Calculated properties

At the PBEsol+DMFT level, Y2FeC2 in C2/m, No. 12 (-3% biaxial strain in the (001) plane) shows a largest long-lived d-shell local moment in the paramagnetic state of 0.514 Bohr magnetons, an instantaneous d-shell moment (maximum over sites) of 1.797 Bohr magnetons and a quasiparticle mass renormalization of 1.594.